DFT results

compound; space group; system; functional; remark; result
Al2 Cr3 Mn1; P4mm, no. 99; with the lattice vectors of Cr3MnGa2; PBEsol; -; density of electronic states g(E) within roughly 0.2 eV on either side of the Fermi level 0.712 states/eV per atom
Nb4InZnC2; P-6m2; -; WC; -; density of electronic states g(E) within roughly 0.2 eV on either side of the Fermi level 0.391 states/eV per atom
Al2 Au1 Zn3; R-3m, no. 166; -; LAK; -; density of electronic states g(E) within roughly 0.2 eV on either side of the Fermi level 0.310 states/eV per atom
Ag1 Ba1 Ga1 Pd1; R3m, no. 160; -; r²SCAN+SOC; -; "density of electronic states g(E) within roughly 0.2 eV on either side of the Fermi level 0.557 states/eV per atom; average band velocity magnitude at EF 5.637 10⁵ m/s"
Au3 V1; Pm-3m, no. 221; -; r²SCAN+rVV10; -; "density of electronic states g(E) within roughly 0.2 eV on either side of the Fermi level 0.752 states/eV per atom; average band velocity magnitude at EF 3.329 10⁵ m/s; spin polarization near the Fermi level 42.91 %; largest single-site spin moment (m_max) 2.841 Bohr magnetons"
Al2 Ni1 Pt1; Cm, no. 8; -; optB88-vdW; -; "density of electronic states g(E) within roughly 0.2 eV on either side of the Fermi level 0.242 states/eV per atom; average band velocity magnitude at EF 6.538 10⁵ m/s"
Cd2 Sc1; P6/mmm, no. 191; with the lattice vectors of ScZn2; PBEsol; -; "density of electronic states g(E) within roughly 0.2 eV on either side of the Fermi level 0.708 states/eV per atom; average band velocity magnitude at EF 4.589 10⁵ m/s"
GaAl3N3Sb; P3m1; -; LAK; -; density of electronic states g(E) within roughly 0.2 eV on either side of the Fermi level 0.123 states/eV per atom
NbIr3; Pm-3m; at 2 GPa; LDA; -; "density of electronic states g(E) within roughly 0.2 eV on either side of the Fermi level 0.403 states/eV per atom; average band velocity magnitude at EF 6.038 10⁵ m/s"
Ag4 Al2 Sc1 Ti1; P4/mmm, no. 123; -; HSE06; -; density of electronic states g(E) within roughly 0.2 eV on either side of the Fermi level 0.262 states/eV per atom
Mo1 N3 Nb1 Ti1; Cm, no. 8; -; BLYP; -; density of electronic states g(E) within roughly 0.2 eV on either side of the Fermi level 0.200 states/eV per atom
Ni1 Ru1 W2; Pmm2, no. 25; under uniaxial strain of +1% in the [001] direction; r²SCAN-L; doubtful: the average over energy may be far from the value at the Fermi level itself, and can even change the other way; density of electronic states g(E) within roughly 0.2 eV on either side of the Fermi level 0.952 states/eV per atom
Nb1 Pd1 Ti2; Fm-3m, no. 225; -; r2SCAN; -; "density of electronic states g(E) within roughly 0.2 eV on either side of the Fermi level 1.077 states/eV per atom; average band velocity magnitude at EF 2.772 10⁵ m/s; direction-averaged ωp 4.540 eV; direction-averaged resistivity scaling figure of merit (ρ0λ) 8.461 10⁻¹⁶ Ω m²"
Ti3CuZn2; P4/mmm; -; WC; -; "density of electronic states g(E) within roughly 0.2 eV on either side of the Fermi level 1.264 states/eV per atom; largest single-site spin moment (m_max) 0.001 Bohr magnetons"
TiGe; P63/mmc; -; rSCAN; -; "density of electronic states g(E) within roughly 0.2 eV on either side of the Fermi level 0.280 states/eV per atom; average band velocity magnitude at EF 3.484 10⁵ m/s"
Al3 Co1 Ge2 Sc3; P-62m, no. 189; -; PBEsol; -; "density of electronic states g(E) within roughly 0.2 eV on either side of the Fermi level 0.316 states/eV per atom; modulus of rigidity (Hill average) 84.61 GPa; E_Hill 201.9 GPa; elastic modulus C11 205.1 GPa; elastic modulus C12 52.34 GPa; elastic modulus C13 67.69 GPa"